At the PBEsol level, a neutral zirconium antisite on the magnesium site (Zr_Mg) in Zr3MgO (Pm-3m, #221) (35-atom supercell, elemental reference states) shows an energy of formation of -0.39 eV.
According to PET-OMat-S (machine-learned potential), a neutral vacancy on the lanthanum sublattice (V_La) in FeLaSi3 (I4mm, #107) (25-atom supercell, elemental reference states) has an energy of formation of 4.63 eV.
At the rVV10 level, a neutral vacancy on the sulfur sublattice (V_S) (site 4 of 4) in TiZr2S4Se2 (Cm, #8) (36-atom supercell, elemental reference states) (remark: doubtful: it relaxed to a cell whose proportions differ from the given one's by over 8%) shows an energy of formation of 3.02 eV.
According to r2SCAN, a neutral gallium antisite on the zinc site (Ga_Zn) (site 1 of 3) in Ga3Zn4Ba2Ge (C222, #21) (30-atom supercell, elemental reference states) has an energy of formation of -0.50 eV.
At the PET-OMAD-S (machine-learned potential) level, a neutral gold antisite on the rhodium site (Au_Rh) (11-fold site) in AuRh4Ti3 (R-3m, #166) (32-atom supercell, elemental reference states) shows an energy of formation of 1.09 eV.
According to HSE06, a neutral aluminum antisite on the titanium site (Al_Ti) in Al3Ti2Hf2 (Cmmm, #65) (28-atom supercell, elemental reference states) (remark: doubtful: it includes the strain energy of another functional's geometry) has an energy of formation of 0.71 eV.
According to PET-OMat-S (machine-learned potential), a neutral vacancy on the germanium sublattice (V_Ge) (site 4 of 4) in Ge2Si (C2, #5) (24-atom simulation cell, Si-rich chemical potentials) has an energy of formation of 2.37 eV.
At the r2SCAN level, a neutral Xe interstitial in Sr3P2 (P-3m1) (30-atom cell, P-rich) (remark: doubtful: it relaxed to a cell whose proportions differ from the given one's by over 8%) shows an energy of formation of 2.58 eV.
According to r2SCAN, a neutral vacancy on the niobium sublattice (V_Nb) in NbTaO5 (C2, #5) (28-atom supercell, elemental reference states) has an energy of formation of 13.81 eV.
According to MACE-MPA-0 (machine-learned potential), a neutral vacancy on the nickel sublattice (V_Ni) (next to 4 Fe and 8 Pt) in Ni3Pt4Fe2 (C2/m, #12) (36-atom supercell, elemental reference states) has an energy of formation of 1.09 eV.
According to MACE-MPA-0 (machine-learned potential), a neutral interstitial hydrogen atom (H_i) in Ni4SrSbAs2 (P4/mmm, #123) (32-atom supercell, elemental reference states) has an energy of formation of 0.27 eV.
At the HSE06 level, a neutral vacancy on the silicon sublattice (V_Si) (site 4 of 7) in Ge3Si7C2 (Cm, #8) (36-atom supercell, elemental reference states) (remark: doubtful: it includes the strain energy of another functional's geometry) shows an energy of formation of 3.38 eV.
According to PBEsol, a neutral vacancy on the copper sublattice (V_Cu) in Zn3CuAgLa (P-6m2, #187) (36-atom supercell, elemental reference states) has an energy of formation of 0.81 eV.
According to MACE-MPA-0 (machine-learned potential), a neutral vacancy on the molybdenum sublattice (V_Mo) in Mo3S3I (R-3, #148) (28-atom supercell, elemental reference states) has an energy of formation of 1.76 eV.
At the r²SCAN+SOC level, a neutral aluminum antisite on the lanthanum site (Al_La) in Al2La6O (Fm-3m, #225) (36-atom supercell, elemental reference states) (remark: doubtful: it includes the strain energy of another functional's geometry) shows an energy of formation of 0.50 eV.
At the r²SCAN+D3(BJ)-ATM level, the neutral silver self-interstitial (Ag_i) in AgKCl3 (C2/c, #15) (30-atom supercell, elemental reference states) (remark: doubtful: it includes the strain energy of another functional's geometry) shows an energy of formation of -0.40 eV.